| Formula | Space group | Case | Functional | Remark | Isotropic ²⁹Si hyperfine coupling a [MHz] | Axial ²⁹Si hyperfine coupling b (A∥ = a + 2b) [MHz] |
|---|---|---|---|---|---|---|
| diamond cubic Si | Fd-3m | Ge on Si's site next to interstitial Fe, charge +1, spin 3/2, about Cs symmetry, nucleus: Si with 4 Si at 2.33 to 2.35 Å, 4.8 Å from the atom with the most spin | PBEsol on HSE06 geometries | the isotropic part lacks core polarization | -0.75 | -1.48 |